Simulation summary

Within r2SCAN, ScAs on 6H-SiC(0001) is found to have an energy per unit interface area of 2.12 J/m2. Within r2SCAN, CdTe (001) covered by V is found to have an energy per unit interface area of 0.73 J/m2. PtSn on CdSe(000-1) was studied in r2SCAN, where its energy per unit interface area equals 0.53 J/m2. Within r2SCAN, Si (111) covered by TaSi2, with C segregation is found to have an energy per unit interface area of 1.95 J/m2. CdSe (000-1) covered by TiN was studied in r2SCAN, where its energy per unit interface area equals 1.40 J/m2. Si (110) covered by Pt2Si was studied in r2SCAN, where its energy per unit interface area equals 0.60 J/m2. Within r2SCAN, Ge (110) covered by TiNiGa is found to have an energy per unit interface area of 0.64 J/m2. diamond (111) covered by CuZn was studied in r2SCAN, where its energy per unit interface area equals 3.48 J/m2. CdTe (110) covered by RhSi was studied in r2SCAN, where its energy per unit interface area equals 1.36 J/m2. Pd3P on SiGe(110) was studied in r2SCAN, where its energy per unit interface area equals 0.09 J/m2. GaN (000-1) covered by Zr3Cu4Si2 was studied in r2SCAN, where its energy per unit interface area equals -0.28 J/m2. Within r2SCAN, GaN (000-1) covered by AuPb2 is found to have an energy per unit interface area of 1.41 J/m2. AlP (110) covered by V3Si was studied in r2SCAN, where its energy per unit interface area equals 0.76 J/m2. Within r2SCAN, Ta3Au on Si(110) is found to have an energy per unit interface area of 0.51 J/m2. AlP (110) covered by RhSn was studied in r2SCAN, where its energy per unit interface area equals 0.95 J/m2. Si (110) covered by NbNi3 was studied in r2SCAN, where its energy per unit interface area equals -0.11 J/m2. SiGe (110) covered by MgY was studied in r2SCAN, where its energy per unit interface area equals -1.13 J/m2. β-Ga2O3 (001) covered by ScCu2Ga was studied in r2SCAN, where its energy per unit interface area equals -1.10 J/m2. Within r2SCAN, TiSi on ZnO(000-1) is found to have an energy per unit interface area of -1.28 J/m2. GaSb (110) covered by Lu was studied in r2SCAN, where its energy per unit interface area equals -2.07 J/m2. Within r2SCAN, CdZnTe2 (001) covered by LaPt2 is found to have an energy per unit interface area of -0.13 J/m2. AuPb3 on CdZnTe2(110) was studied in r2SCAN, where its energy per unit interface area equals 0.39 J/m2. Tl on AlGaSb2(001) was studied in r2SCAN, where its energy per unit interface area equals 0.47 J/m2. Within r2SCAN, AlN (000-1) covered by HfGa3 is found to have an energy per unit interface area of 1.88 J/m2. GaN (000-1) covered by MgIn was studied in r2SCAN, where its energy per unit interface area equals 1.28 J/m2. Within r2SCAN, InAlAs2 (001) covered by ZrC is found to have an energy per unit interface area of 0.32 J/m2. Ga2AsP (001) covered by ZrAl3 was studied in r2SCAN, where its energy per unit interface area equals 0.88 J/m2. ZrRu2 on ZnS(001) was studied in r2SCAN, where its energy per unit interface area equals 0.16 J/m2. Within r2SCAN, β-Ga2O3 (001) covered by ScNi is found to have an energy per unit interface area of -3.58 J/m2. Within r2SCAN, Si (110) covered by Ca5Si3, with Er segregation is found to have an energy per unit interface area of 0.17 J/m2. Within r2SCAN, Si (110) covered by ZrSi, with Ga segregation is found to have an energy per unit interface area of 1.28 J/m2. Within r2SCAN, InP (001) covered by TaRu is found to have an energy per unit interface area of 0.28 J/m2.